{"formula": "bare silicon (100) with p(2×2) dimer buckling", "case": "one impact of a neutral 25 eV Ar atom, incident at 55° from the normal, on a line that passes 0.80 Å from Si at the top and 1.31 Å from Si 1.4 Å below the top, slab at 0 K, at the moment of the greatest force on the projectile", "xc": "PBEsol on r²SCAN geometries", "remark": "not checked against measurements; one trajectory, not a mean", "potential energy V (zero for the slab at rest with the projectile far away) [eV]": 6.56}
{"formula": "β-Si₃N₄(0001) with a density of 6.0 nm⁻² F and 6.0 nm⁻² NH", "case": "one impact of a neutral 50 eV Ar atom, incident along the normal, aimed at a point 0.1 Å from the highest Si atom, on a line that passes 0.93 Å from F 1.1 Å above the top and 0.10 Å from Si 0.1 Å below the top, slab at 0 K, at the moment of the greatest force on the projectile", "xc": "r²SCAN+rVV10 on r²SCAN geometries", "remark": "not checked against measurements; one trajectory, not a mean", "potential energy V (zero for the slab at rest with the projectile far away) [eV]": 18.77}
{"formula": "bare α-quartz SiO₂(0001), closed by siloxane bridges", "case": "one impact of a neutral 25 eV Ar atom, incident along the normal, on a line that passes 1.66 Å from O at the top and 1.59 Å from O 0.2 Å below the top, slab at 0 K, at the moment of the greatest force on the projectile", "xc": "r2SCAN meta-GGA", "remark": "not checked against measurements; one trajectory, not a mean", "potential energy V (zero for the slab at rest with the projectile far away) [eV]": 7.48}
{"formula": "bare (1̄11)-oriented monoclinic HfO₂ surface", "case": "one impact of a neutral 25 eV Ne atom, incident along the normal, on a line that passes 0.80 Å from O 1.2 Å below the top and 1.59 Å from Hf 1.2 Å below the top, slab at 0 K, at the moment of the greatest force on the projectile", "xc": "RPBE on r²SCAN geometries", "remark": "not checked against measurements; one trajectory, not a mean", "potential energy V (zero for the slab at rest with the projectile far away) [eV]": 11.39}